Computed values

4H-silicon carbide (space group P6_3mc), point defect Ca_Si, 4H structure, k site of the Si sublattice, defect charge -2, 1e20 defects per cm³, BTE-RTA at 300 K, phonon-carrier scattering excluded by HSE06 (partly with r2SCAN force constants) + T-matrix and Boltzmann transport (remark: the same calculation in r2SCAN missed its lab check on dopants that give free carriers; the defect's scattering is probably a little low; from a small supercell, whose images affect the defect strongly) => phonon frequency at 50% cumulative lattice thermal conductivity 2.6 THz, phonon mean free path at 50% cumulative thermal conductivity 1600 nm